Calculated properties

At the r2SCAN ΔSCF on r2SCAN+rVV10 geometries level, a C atom (bonded to 3 H and O; one of 5 alike) of gaseous pentamethoxotantalum (Ta(OMe)5) (isolated molecule) (remark: its lab check passed, but lacked some of these elements) shows a core-level C 1s binding energy (from the vacuum level, calibrated to one measured line) of 291.82 eV, a core-level C 1s binding-energy shift (relative to C bonded to 4 H in gaseous CH4) of 0.98 eV, an initial-state part of the C 1s shift (relative to C bonded to 4 H in gaseous CH4) of 1.63 eV and a final-state (screening) part of the C 1s shift (relative to C bonded to 4 H in gaseous CH4) of -0.65 eV. At the RPBE ΔSCF on r2SCAN+rVV10 geometries level, a C atom (bonded to 3 H and N; one of 2 alike) of intact adsorbed SiMe3(NMe2) on bare TiSi2 (001) substrate (C54 phase) (areal coverage of 0.64 per square nanometer) (remark: its lab check passed, but had no case like this; the thin slab distorts; the surface is metastable, as it has a lower form; a bond of the surface opens) shows a core-level C 1s binding energy (from the Fermi level, calibrated to one measured line) of 286.21 eV. At the HSE06 ΔSCF on r2SCAN+rVV10 geometries level, a C atom (in C5H3F6O2; bonded to H, O and 2 C) of reacted hexafluoroacetylacetone (enol) (turned into C5H3F6O2 (with H from the slab, on Si)) on Si(100)-(2×1), with one H on each dimer atom (coverage 0.85 per nm²) (remark: its lab check passed, but had no case like this; other products may be lower) shows a core-level C 1s binding energy (from the vacuum level of the adsorbate-free surface, calibrated to one measured line) of 292.10 eV. According to r2SCAN ΔSCF on r2SCAN+rVV10 geometries, a C atom (bonded to 2 H, C and S) of intact adsorbed BuSH on clean RuAl(110) (areal coverage of 1.00 per square nanometer) (remark: its lab check passed, but had no case like this; at best metastable, as a reacted form is lower) has a core-level C 1s binding energy (from the Fermi level, calibrated to one measured line) of 284.99 eV.